Calculated properties

formula	case	theory	result
gaseous HfCl3(dmp)⁺	doublet, cation of: trichloro(3-dimethylaminopropyl)hafnium	ωB97X-D3(BJ)	Hirshfeld charge on the Hf atom 0.67 e; least positive Hirshfeld charge on one Cl atom -0.13 e; most positive Hirshfeld charge on one Cl atom -0.12 e; Hirshfeld charge on the 3-dimethylaminopropyl ligand 0.68 e; Hirshfeld spin population on the Hf atom 0.11; lowest Hirshfeld spin population on one Cl atom 0.00
gaseous Hf(iPr)Cl3⁻	doublet, anion of: trichloro(isopropyl)hafnium	ωB97X-D3(BJ)	Hirshfeld charge on the Hf atom 0.38 e; Hirshfeld charge on the isopropyl ligand -0.38 e; Hirshfeld charge on each Cl atom -0.33 e; Hirshfeld spin population on the Hf atom 0.83; Hirshfeld spin population on the isopropyl ligand 0.06; Hirshfeld spin population on each Cl atom 0.04
gaseous Hf(NH2)3(NMe2)⁺	doublet, cation of: triamido(dimethylamido)hafnium	ωB97X-D3(BJ)	Hirshfeld charge on the Hf atom 0.88 e; Hirshfeld charge on each amido ligand -0.10 e; Hirshfeld charge on the dimethylamido ligand 0.42 e; Hirshfeld spin population on the Hf atom 0.01; Hirshfeld spin population on each amido ligand 0.03; Hirshfeld spin population on the dimethylamido ligand 0.94
gaseous Hf(EtCp)	name: (ethylcyclopentadienyl)hafnium	ωB97X-D3(BJ)	Hirshfeld charge on the Hf atom 0.09 e; Hirshfeld charge on the ethylcyclopentadienyl ligand -0.09 e; Hirshfeld spin population on the Hf atom 0.82; Hirshfeld spin population on the ethylcyclopentadienyl ligand 0.18
gaseous HfCl(OMe)3⁺	doublet, cation of: chlorotrimethoxohafnium	ωB97X-D3(BJ)	Hirshfeld charge on the Hf atom 0.93 e; Hirshfeld charge on the Cl atom -0.16 e; least positive Hirshfeld charge on one methoxo ligand -0.07 e; most positive Hirshfeld charge on one methoxo ligand 0.38 e; Hirshfeld spin population on the Hf atom 0.01; Hirshfeld spin population on the Cl atom 0.00
gaseous Hf(NCO)⁺	singlet, cation of: (isocyanato)hafnium	ωB97X-D3(BJ)	Hirshfeld charge on the Hf atom 1.03 e; Hirshfeld charge on the isocyanato ligand -0.03 e
gaseous HfCpBr2	name: dibromo(cyclopentadienyl)hafnium	ωB97X-D3(BJ)	Hirshfeld charge on the Hf atom 0.42 e; Hirshfeld charge on the cyclopentadienyl ligand 0.02 e; Hirshfeld charge on each Br atom -0.22 e; Hirshfeld spin population on the Hf atom 0.84; Hirshfeld spin population on the cyclopentadienyl ligand 0.13; Hirshfeld spin population on each Br atom 0.01
gaseous Hf(NCO)2⁺	doublet, cation of: bis(isocyanato)hafnium	ωB97X-D3(BJ)	Hirshfeld charge on the Hf atom 1.17 e; Hirshfeld charge on each isocyanato ligand -0.09 e; Hirshfeld spin population on the Hf atom 0.96; Hirshfeld spin population on each isocyanato ligand 0.02
gaseous HfCl2(OEt)	name: dichloro(ethoxo)hafnium	ωB97X-D3(BJ)	Hirshfeld charge on the Hf atom 0.61 e; Hirshfeld charge on each Cl atom -0.23 e; Hirshfeld charge on the ethoxo ligand -0.15 e; Hirshfeld spin population on the Hf atom 0.94; Hirshfeld spin population on each Cl atom 0.02; Hirshfeld spin population on the ethoxo ligand 0.02
gaseous HfF(NMe2)2	name: bis(dimethylamido)fluorohafnium	ωB97X-D3(BJ)	Hirshfeld charge on the Hf atom 0.59 e; Hirshfeld charge on the F atom -0.31 e; Hirshfeld charge on each dimethylamido ligand -0.14 e; Hirshfeld spin population on the Hf atom 0.94; Hirshfeld spin population on the F atom 0.01; Hirshfeld spin population on each dimethylamido ligand 0.02
gaseous Hf(NMe2)(OH)	name: (dimethylamido)(hydroxo)hafnium	ωB97X-D3(BJ)	Hirshfeld charge on the Hf atom 0.38 e; Hirshfeld charge on the dimethylamido ligand -0.16 e; Hirshfeld charge on the hydroxo ligand -0.21 e
gaseous Hf(OMe)3	name: trimethoxohafnium	ωB97X-D3(BJ)	Hirshfeld charge on the Hf atom 0.66 e; Hirshfeld charge on each methoxo ligand -0.22 e; Hirshfeld spin population on the Hf atom 0.95; Hirshfeld spin population on each methoxo ligand 0.02
gaseous HfI4⁻	doublet, anion of: hafnium tetraiodide	ωB97X-D3(BJ)	Hirshfeld charge on the Hf atom 0.21 e; Hirshfeld charge on each I atom -0.30 e; Hirshfeld spin population on the Hf atom 0.79; Hirshfeld spin population on each I atom 0.05
gaseous HfClBr3	name: tribromochlorohafnium	ωB97X-D3(BJ)	Hirshfeld charge on the Hf atom 0.56 e; Hirshfeld charge on the Cl atom -0.16 e; Hirshfeld charge on each Br atom -0.13 e